Zr3CuGa3 (space group C2/m) | r2SCAN | Cu–Ga nearest-neighbor distance 2.37 Å | NN Ga–Ga separation 2.51 Å | Zr–Ga nearest-neighbor distance 2.78 Å
rhombohedral Fe2Cr3Si2 (space group #160) | r2SCAN | Fe–Si nearest-neighbor distance 2.39 Å | NN Cr–Cr separation 2.42 Å
orthorhombic InAg3Sc (space group #63) | r2SCAN | NN Ag–Ag separation 2.83 Å | Sc–Ag nearest-neighbor distance 2.89 Å | Ag–In nearest-neighbor distance 2.91 Å
LaSc2S3 (space group P-3m1) | r2SCAN | Sc–S nearest-neighbor distance 2.59 Å | La–S nearest-neighbor distance 2.93 Å
orthorhombic LiNa3F4 (space group #65) | r2SCAN | Li–F nearest-neighbor distance 2.14 Å | Na–F nearest-neighbor distance 2.23 Å
hexagonal SnV4C2Sb (space group #187) | r2SCAN | V–C nearest-neighbor distance 2.06 Å | V–Sb nearest-neighbor distance 2.84 Å | V–Sn nearest-neighbor distance 2.88 Å
monoclinic TmPm2K3Se6 (space group #12) | r²SCAN+rVV10 | Tm–Se nearest-neighbor distance 2.85 Å | Pm–Se nearest-neighbor distance 2.94 Å | K–Se nearest-neighbor distance 3.26 Å
orthorhombic GaTlO2 (space group #46) | r2SCAN | Ga–O nearest-neighbor distance 1.84 Å | Tl–O nearest-neighbor distance 2.60 Å
rhombohedral CrTlLi2Br6 (space group #146) | r²SCAN+U+rVV10 | Cr–Br nearest-neighbor distance 2.51 Å | Li–Br nearest-neighbor distance 2.66 Å | Tl–Br nearest-neighbor distance 3.11 Å
Ca3PdBi3 (space group C2/m) | r²SCAN+rVV10 | Pd–Bi nearest-neighbor distance 2.76 Å | Ca–Pd nearest-neighbor distance 3.14 Å | Ca–Bi nearest-neighbor distance 3.19 Å
orthorhombic Yb(BH4)2 (ytterbium(II) borohydride) (space group #70) | r2SCAN | B–H nearest-neighbor distance 1.22 Å | Yb–H nearest-neighbor distance 2.31 Å
rhombohedral InRbI2 (space group #166) | r²SCAN+rVV10 | In–I nearest-neighbor distance 3.50 Å | Rb–I nearest-neighbor distance 3.62 Å
monoclinic AuPdV (space group #15) | r2SCAN | V–Au nearest-neighbor distance 2.76 Å | V–Pd nearest-neighbor distance 2.76 Å
PuIr2Si2 (space group P4/nmm) | r2SCAN | Ir–Si nearest-neighbor distance 2.39 Å | Pu–Ir nearest-neighbor distance 3.14 Å
YMn2B2 (space group I4/mmm) | r2SCAN | NN B–B separation 1.87 Å | Mn–B nearest-neighbor distance 2.31 Å | Y–B nearest-neighbor distance 2.73 Å
KZnPuSe3 (space group Cmcm) | r²SCAN+rVV10 | Zn–Se nearest-neighbor distance 2.42 Å | Pu–Se nearest-neighbor distance 2.91 Å | K–Se nearest-neighbor distance 3.31 Å